With r²SCAN+rVV10, we obtain for RbTiICl4 (#12) an average Bader volume of Rb of 29.0 Å3, an average Bader volume of Ti of 9.3 Å3, an average Bader volume of I of 52.4 Å3 and an average Bader volume of Cl of 33.3 Å3.
Calculations on intermetallic Nb5Ir (#65) with r²SCAN yield an average Bader volume of Nb of 16.0 Å3 and an average Bader volume of Ir of 23.1 Å3.
With r²SCAN+U, we obtain for the cesium cerium fluoride CsCeF4 (#62) an average Bader volume of Cs of 31.9 Å3, an average Bader volume of Ce of 16.9 Å3 and an average Bader volume of F of 14.4 Å3.
With r²SCAN, we obtain for Sr2HgO2Br2 (C2/m) an average Bader volume of Sr of 18.7 Å3, an average Bader volume of Hg of 23.4 Å3, an average Bader volume of O of 15.7 Å3 and an average Bader volume of Br of 36.4 Å3.
With r²SCAN, we obtain for intermetallic Ba2RuRhGa6 (#71) an average Bader volume of Ba of 27.3 Å3, an average Bader volume of Ru of 21.9 Å3, an average Bader volume of Rh of 22.1 Å3 and an average Bader volume of Ga of 20.9 Å3.
With r²SCAN, we obtain for intermetallic ZrRu5Ga4 (#123) an average Bader volume of Zr of 12.0 Å3, an average Bader volume of Ru of 17.1 Å3 and an average Bader volume of Ga of 11.3 Å3.
With r²SCAN, we obtain for Ti3Cu2Zn (P2/m) an average Bader volume of Ti of 11.7 Å3, an average Bader volume of Cu of 17.4 Å3 and an average Bader volume of Zn of 17.8 Å3.
With r²SCAN, we obtain for the manganese iron zinc nitride MnFeZnN (#160) an average Bader volume of Mn of 10.6 Å3, an average Bader volume of Fe of 10.8 Å3, an average Bader volume of Zn of 15.2 Å3 and an average Bader volume of N of 9.4 Å3.
Calculations on Ca2NbN3 (Cmc21) with r²SCAN yield an average Bader volume of Ca of 13.1 Å3, an average Bader volume of Nb of 12.1 Å3 and an average Bader volume of N of 19.5 Å3.
Calculations on Ti2MnGe2 (P4/mbm) with r²SCAN yield an average Bader volume of Ti of 11.2 Å3, an average Bader volume of Mn of 15.1 Å3 and an average Bader volume of Ge of 20.2 Å3.
Calculations on intermetallic Ca4InGa (#15) with r²SCAN yield an average Bader volume of Ca of 18.7 Å3, an average Bader volume of In of 72.6 Å3 and an average Bader volume of Ga of 43.1 Å3.
Calculations on the francium bromide FrBr4 (#14) with r²SCAN+rVV10 yield an average Bader volume of Fr of 41.4 Å3 and an average Bader volume of Br of 36.2 Å3.
With r²SCAN, we obtain for the lanthanum magnesium manganese germanide LaMgMnGe2 (#119) an average Bader volume of La of 23.5 Å3, an average Bader volume of Mg of 6.1 Å3, an average Bader volume of Mn of 17.3 Å3 and an average Bader volume of Ge of 28.8 Å3.
With r²SCAN+rVV10, we obtain for Ba6Sb2PN (#14) an average Bader volume of Ba of 31.4 Å3, an average Bader volume of Sb of 62.7 Å3, an average Bader volume of P of 39.9 Å3 and an average Bader volume of N of 21.5 Å3.
Calculations on the lanthanum gallium silicide La8Ga2Si (#12) with r²SCAN yield an average Bader volume of La of 29.4 Å3, an average Bader volume of Ga of 33.7 Å3 and an average Bader volume of Si of 33.2 Å3.
With r²SCAN, we obtain for Li2B24C (#118) an average Bader volume of Li of 2.7 Å3, an average Bader volume of B of 7.4 Å3 and an average Bader volume of C of 13.8 Å3.
With r²SCAN, we obtain for intermetallic PtCu15Au4 (#123) an average Bader volume of Pt of 17.8 Å3, an average Bader volume of Cu of 11.2 Å3 and an average Bader volume of Au of 18.0 Å3.
With r²SCAN, we obtain for intermetallic MnRu6Al5 (#65) an average Bader volume of Mn of 9.8 Å3, an average Bader volume of Ru of 20.7 Å3 and an average Bader volume of Al of 5.0 Å3.
Calculations on intermetallic MgGa12Al7 (#148) with r²SCAN yield an average Bader volume of Mg of 5.5 Å3, an average Bader volume of Ga of 21.0 Å3 and an average Bader volume of Al of 14.8 Å3.
Calculations on intermetallic ScNiIrGa (#119) with r²SCAN yield an average Bader volume of Sc of 9.3 Å3, an average Bader volume of Ni of 13.6 Å3, an average Bader volume of Ir of 21.8 Å3 and an average Bader volume of Ga of 13.0 Å3.
With r²SCAN, we obtain for BaCuAgGe2 (I-4m2) an average Bader volume of Ba of 25.1 Å3, an average Bader volume of Cu of 16.9 Å3, an average Bader volume of Ag of 20.8 Å3 and an average Bader volume of Ge of 22.5 Å3.
Calculations on intermetallic La4Cu3In (#25) with r²SCAN yield an average Bader volume of La of 27.4 Å3, an average Bader volume of Cu of 24.0 Å3 and an average Bader volume of In of 32.5 Å3.
With r²SCAN, we obtain for intermetallic TiWRh6 (#187) an average Bader volume of Ti of 8.9 Å3, an average Bader volume of W of 13.2 Å3 and an average Bader volume of Rh of 15.0 Å3.
Calculations on intermetallic NiAgBi2 (#164) with r²SCAN yield an average Bader volume of Ni of 14.4 Å3, an average Bader volume of Ag of 21.0 Å3 and an average Bader volume of Bi of 27.4 Å3.